Computed values

BaMgS2 (Pnma)
functional: DFT-r2SCAN
harmonic average of the effective mass of holes over crystal directions: 0.794 m_0

Sb2S2Te (R3m)
functional: PBEsol+D3(BJ)
harmonic average of the effective mass of holes over crystal directions: 0.284 m_0

CsKCd2P2 (P-3m1)
functional: DFT-PBEsol
harmonic average of the effective mass of holes over crystal directions: 0.084 m_0
modulus of rigidity (Hill average): 20.79 GPa
polycrystalline Young's modulus (Hill): 51.43 GPa
elastic constant C11: 92.04 GPa
elastic constant C12: 34.43 GPa

Al3As2Sb (Pmn2_1)
functional: DFT-r2SCAN
harmonic average of the effective mass of holes over crystal directions: 0.311 m_0

NaLi3Au4Br8 (R-3m)
functional: DFT-PBEsol
harmonic average of the effective mass of holes over crystal directions: 1.430 m_0
LiAuBr2–NaAuBr2 mixing energy (R-3m endmembers as reference): 6.928 meV per atom

BiTe2 (C2/m)
functional: r2SCAN+D3(BJ)
harmonic average of the effective mass of holes over crystal directions: 0.154 m_0

ZrPbO4 (I41md)
functional: TASK
harmonic average of the effective mass of holes over crystal directions: 1.895 m_0

Cu2ZnBr4 (I-42m)
functional: DFT (LDA)
harmonic average of the effective mass of holes over crystal directions: 1.026 m_0